## polar orthorhombic (Pca21) ZrO2 with Zn on 3.12% of the cation sites and compensating vacancies on 1.56% of the O sites, (001) film at -2% biaxial strain, one quasi-random Zr31ZnO63 cell
r2SCAN results
remark: not checked against measurements
mean static permittivity (at fixed strain): 24.8
static permittivity normal to the film (at fixed strain): 29.0
mean optical permittivity: 5.00
static permittivity along the long axis a (at fixed strain): 20.5
static permittivity along b (at fixed strain): 24.8
static permittivity along the polar axis c (at fixed strain): 29.0